- LiCa2FeN2 [P4_2/mnm, #136]: HSE (remark: without scattering by spins) lattice thermal conductivity along a at 300 K by the Boltzmann equation in HSE06 8.71 W/(m K), lattice thermal conductivity along b at 300 K by the Boltzmann equation in HSE06 8.71 W/(m K), lattice thermal conductivity along c at 300 K by the Boltzmann equation in HSE06 7.03 W/(m K), mean lattice thermal conductivity with one isotope of each element at 300 K by the Boltzmann equation in HSE06 8.35 W/(m K), lattice thermal conductivity in its best direction at 300 K by the Boltzmann equation in HSE06 8.71 W/(m K)
- CsNiCrF6 [Imma, #74]: HSE (remark: without scattering by spins) lattice thermal conductivity along a at 300 K by the Boltzmann equation in HSE06 1.55 W/(m K), lattice thermal conductivity along b at 300 K by the Boltzmann equation in HSE06 1.65 W/(m K), lattice thermal conductivity along c at 300 K by the Boltzmann equation in HSE06 1.29 W/(m K), mean lattice thermal conductivity with one isotope of each element at 300 K by the Boltzmann equation in HSE06 1.50 W/(m K), lattice thermal conductivity in its best direction at 300 K by the Boltzmann equation in HSE06 1.65 W/(m K)
- β-Sr2SiO4 [P21/c]: HSE lattice thermal conductivity along a at 300 K by the Boltzmann equation in HSE06 1.52 W/(m K), lattice thermal conductivity along b at 300 K by the Boltzmann equation in HSE06 2.06 W/(m K), lattice thermal conductivity along c at 300 K by the Boltzmann equation in HSE06 1.48 W/(m K), free path beyond which half of the heat is carried at 300 K by the Boltzmann equation in HSE06 12.9 nm, mean lattice thermal conductivity with one isotope of each element at 300 K by the Boltzmann equation in HSE06 1.68 W/(m K), share of the heat-carrying phonons' scattering that is by four-phonon collisions at 300 K by the Boltzmann equation in HSE06 12.1 %
- RuAl3 [P4_2/mnm, #136]: HSE lattice thermal conductivity along a at 300 K by the Boltzmann equation in HSE06 9.65 W/(m K), lattice thermal conductivity along b at 300 K by the Boltzmann equation in HSE06 9.65 W/(m K), lattice thermal conductivity along c at 300 K by the Boltzmann equation in HSE06 7.50 W/(m K), free path beyond which half of the heat is carried at 300 K by the Boltzmann equation in HSE06 66.3 nm, mean lattice thermal conductivity with one isotope of each element at 300 K by the Boltzmann equation in HSE06 9.06 W/(m K), share of the heat-carrying phonons' scattering that is by four-phonon collisions at 300 K by the Boltzmann equation in HSE06 3.6 %